First-principles data

crystal  symmetry  functional  remark  result
AuPt2Sc  P4/mmm, tetragonal  r²SCAN  -  ε2 at 3 eV excluding the intraband (Drude) term 17; ε2 at 5 eV excluding the intraband (Drude) term 7.4
ZnNi2B  C2/m, monoclinic  r²SCAN  -  B–B nearest-neighbor distance 1.86 Å; Ni–B nearest-neighbor distance 1.99 Å; Zn–B nearest-neighbor distance 2.48 Å
Ac2P3N7  C2/c, monoclinic  r²SCAN shifted to the HSE06 gap  -  photon energy hν at the 1 per micron onset of direct absorption 4.60 eV; theoretical excess of the optical onset over the energy gap 0.37 eV; photon energy hν at the 10 per micron onset of direct absorption 5.10 eV; α at 589 nm (direct transitions only) 0.00 per μm; photovoltaic efficiency limit of a 0.5 μm film from direct optical transitions 0.0 %
Co2MnTi3(PO4)6  P1  r²SCAN+U shifted to the HSE06 gap  -  theoretical excess of the optical onset over the energy gap 0.16 eV; photon energy hν at the 10 per micron onset of direct absorption 2.84 eV; α at 589 nm (direct transitions only) 0.00 per μm; photovoltaic efficiency limit of a 0.5 μm film from direct optical transitions 8.7 %
C18H26CuN4O4S2  P-1, triclinic  r²SCAN+rVV10  -  spin splitting between the valence band edges 0.25 eV; E_CBM(opposite spin) − E_CBM 1.02 eV
CuLuBaSe2S  Cmcm, orthorhombic  HSE06  -  theoretical minimum direct band gap 2.18 eV; theoretical band gap including spin-orbit coupling 1.79 eV
LaCaF5  C2/c, monoclinic  r²SCAN  -  5d orbital population per La atom (occupied states) 0.9; centre of gravity of the occupied La 5d states with respect to the top of the valence band -2.05 eV; 4f orbital population per La atom (occupied states) 0.2; centre of gravity of the occupied La 4f states with respect to the top of the valence band -1.25 eV; 2p orbital population per F atom (occupied states) 5.6; centre of gravity of the occupied F 2p states with respect to the top of the valence band -1.23 eV
Sc2YP3  P-3m1, trigonal  r²SCAN  -  atomic volume 20.1 A^3/atom
Ag2Cr2O7 (silver(I) dichromate)  P-1, triclinic  r²SCAN  -  4d orbital population per Ag atom (occupied states) 9.7; centre of gravity of the occupied Ag 4d states with respect to the top of the valence band -1.59 eV; 3d orbital population per Cr atom (occupied states) 3.9; centre of gravity of the occupied Cr 3d states with respect to the top of the valence band -4.62 eV; 2p orbital population per O atom (occupied states) 4.7; centre of gravity of the occupied O 2p states with respect to the top of the valence band -3.53 eV
AgHoBaSe3  Cmcm, orthorhombic  r²SCAN+rVV10  -  average volume of silver atoms by Bader partitioning 19.9 Å³; average volume of barium atoms by Bader partitioning 26.7 Å³; average volume of holmium atoms by Bader partitioning 16.0 Å³; average volume of selenium atoms by Bader partitioning 31.9 Å³
PrCeH2Cl4  P-6m2, hexagonal  HSE06  4f levels left out  theoretical energy band gap 4.32 eV
(CH3NH3)2NaRuCl6  C2/m, monoclinic  r²SCAN+rVV10  -  electron effective mass me* along the b direction 3.1 m0; electron m* (∥ c) 22 m0
Fe2La2C3  C2/m, monoclinic  r²SCAN  metallic, and in good metals electrons carry most of the heat  bulk modulus divided by modulus of rigidity 1.93; longitudinal sound velocity 5.03 km s⁻¹; transverse wave speed cT 2.79 km s⁻¹; Debye sound velocity vD 3.11 km s⁻¹; T_Debye 376 K; theoretical minimum κL 0.98 W/m-K
PtBaGe  Pnma, orthorhombic  r²SCAN  -  mean net atomic charge of Ba from Bader analysis 1.32 e; mean net atomic charge of Pt from Bader analysis -1.09 e; mean net atomic charge of Ge from Bader analysis -0.23 e
K3Br2Cl  P-3m1, trigonal  HSE06  -  theoretical minimum direct band gap 5.78 eV; theoretical band gap including spin-orbit coupling 5.62 eV; theoretical lowest direct bandgap including spin-orbit interaction 5.62 eV
Ir2Ga4In12O15  Pnn2, orthorhombic  r²SCAN  -  energy above the convex hull 0.0 meV per atom; cohesive energy Ec 4.49 eV per atom; mass per unit volume 7.54 g/cc; formation enthalpy with spin-orbit coupling -1.550 eV per atom
Sr3Mg7In4  C2/m  r²SCAN  -  average volume of strontium atoms by Bader partitioning 22.1 Å³; average volume of magnesium atoms by Bader partitioning 14.0 Å³; average volume of indium atoms by Bader partitioning 56.3 Å³
Rb2GeAs2Se6  P-3, trigonal  HSE06  -  theoretical energy band gap 0.91 eV
ordered V2In0.5Al0.5  P4/mmm, tetragonal  r²SCAN  -  mass per unit volume 6.27 g/cc
PdMo5V6  Immm, orthorhombic  r²SCAN  -  V 3d partial density of states at the Fermi level per eV per V atom 0.50; Mo 4d partial density of states at the Fermi level per eV per Mo atom 0.38; Pd 4d partial density of states at the Fermi level per eV per Pd atom 0.26
Hf3Ti2In3  P63/mcm  r²SCAN  -  ΔEf -0.24 eV per atom
NiP2TeO9  Pnma, orthorhombic  HSE06  -  theoretical energy band gap 3.21 eV
PdY6P2Se3  C2/m, monoclinic  r²SCAN  -  ε2 at 0.5 eV excluding the intraband (Drude) term 47; ε2 at 0.75 eV excluding the intraband (Drude) term 29; ε2 at 1 eV excluding the intraband (Drude) term 23; ε2 at 1.25 eV excluding the intraband (Drude) term 11; ε2 at 1.5 eV excluding the intraband (Drude) term 6.3; ε2 at 2 eV excluding the intraband (Drude) term 3.9
TiNiB3  Cmcm  r²SCAN  -  volume-normalized absorption cross section of a small nanosphere in water (400–700 nm) 13 μm²/μm³; volume-normalized absorption cross section of a small nanosphere in water (700–1350 nm) 4.1 μm²/μm³